DFT results

crystal; symmetry; system; theory; remark; result
rhombohedral perovskite lanthanum aluminum oxide; -; zinc at an interstitial site; r2SCAN with HSE06 band edges; "a lower state may be missing; such peaks were too low in GaN"; PL band maximum ħω_max for radiative capture of a VBM hole in charge state +1 3.44 eV
Al4Sb3As; P-43m; phosphorus substitutional on aluminum, ordered alloy; r2SCAN+rVV10 with HSE06 band edges; such peaks were too low in GaN; free-to-bound emission peak (radiative electron capture, initial q = +1) 0.56 eV
zinc-blende ZnSe; F-43m; Nb on Zn's site; r2SCAN with HSE06 band edges; such peaks were too low in GaN; free-to-bound emission peak (radiative electron capture, initial q = +2) 1.63 eV
gallium aluminum arsenide Ga7AlAs8; F-43m; phosphorus substitutional on aluminum, ordered alloy; r2SCAN with HSE06 band edges; such peaks were too low in GaN; free-to-bound emission peak (radiative electron capture, initial q = +2) 0.67 eV
Zn2SnO4; P4122; Ni on Zn's site, on the 4a site with 6 O neighbours at a mean 2.13 Å; r2SCAN with HSE06 band edges; "such peaks were too low in GaN; this method missed its lab check on levels"; free-to-bound emission peak (radiative electron capture, initial q = +1) 0.85 eV
magnesium zinc oxide MgZnO2; Pmc2_1; sodium substitutional on zinc, ordered alloy; r2SCAN with HSE06 band edges + a polaron self-interaction correction; "such peaks were too low in GaN; this method missed its lab check on levels"; free-to-bound emission peak (radiative electron capture, initial q = 0) 1.88 eV
zinc blende boron monophosphide; -; calcium substitutional on boron; r2SCAN with HSE06 band edges; "such peaks were too low in GaN; this method missed its lab check on levels"; PL band maximum ħω_max for radiative capture of a VBM hole in charge state -1 1.40 eV
quartz-type germanium oxide; -; gadolinium substitutional on germanium; r2SCAN with HSE06 band edges + a polaron self-interaction correction; "such peaks were too low in GaN; this method missed its lab check on levels"; free-to-bound emission peak (radiative electron capture, initial q = 0) 1.85 eV
magnesium cadmium telluride Mg3CdTe4; P-43m; lead substitutional on magnesium, ordered alloy; r2SCAN+rVV10 with HSE06 band edges; such peaks were too low in GaN; free-to-bound emission peak (radiative electron capture, initial q = +1) 1.60 eV
lead zirconate titanate 50/50 (Pb2ZrTiO6); R3m; iron at an interstitial site; r2SCAN with HSE06 band edges; "a lower state may be missing; such peaks were too low in GaN"; PL band maximum ħω_max for radiative capture of a VBM hole in charge state +2 1.43 eV
ceria (cerium(IV) oxide); -; vanadium substitutional on cerium; r2SCAN with HSE06 band edges; "such peaks were too low in GaN; this method missed its lab check on levels"; free-to-bound emission peak (radiative electron capture, initial q = +2) 2.40 eV
MgZn7Se8; F-43m; Cu on Zn's site, an ordered alloy, on the 4b site with 4 Se neighbours at a mean 2.47 Å; r2SCAN with HSE06 band edges + a polaron self-interaction correction; "such peaks were too low in GaN; this method missed its lab check on levels"; free-to-bound emission peak (radiative electron capture, initial q = 0) 1.10 eV
zircon-type hafnium(IV) silicate; -; sodium substitutional on silicon; r2SCAN with HSE06 band edges; "an unsure finite-size correction; such peaks were too low in GaN"; free-to-bound emission peak (radiative electron capture, initial q = -2) 2.96 eV
hafnium zirconate (HfZrO4); P2_1; rhenium substitutional on zirconium, ordered alloy; r2SCAN with HSE06 band edges; such peaks were too low in GaN; PL band maximum ħω_max for radiative capture of a VBM hole in charge state 0 1.86 eV
indium aluminum nitride InAl7N8; Cm; palladium substitutional on aluminum, ordered compound, not a random alloy, Wyckoff site 2a, 4 × N at d_avg = 1.91 Å; r2SCAN with HSE06 band edges; such peaks were too low in GaN; PL band maximum ħω_max for radiative capture of a VBM hole in charge state -1 1.94 eV
α-dibismuth tritelluride; -; titanium at an interstitial site; r2SCAN+rVV10 with HSE06 band edges; "a lower state may be missing; such peaks were too low in GaN; this method missed its lab check on levels"; free-to-bound emission peak (radiative electron capture, initial q = +3) 0.41 eV